hybrid DFT (HSE06) predicts that Mg on Al's site next to a vacancy of Al in wurtzite AlN (space group P63mc) (charge 0, spin 1, about Cs symmetry, nucleus: N with 2 Al at 1.85 Å and 1 Mg at 2.02 Å, 3.5 Å from the atom with the most spin) (remark: the ground state is unsure; may be spin-contaminated) has a smallest-magnitude principal value of the ¹⁴N hyperfine tensor of 8.45 MHz, a ¹⁴N HFC principal value Aii (second largest in magnitude) of 8.50 MHz, a ¹⁴N HFC tensor principal value of greatest magnitude of -45.1 MHz and a core-polarization correction to the ¹⁴N Fermi-contact hyperfine coupling of 17.4 MHz.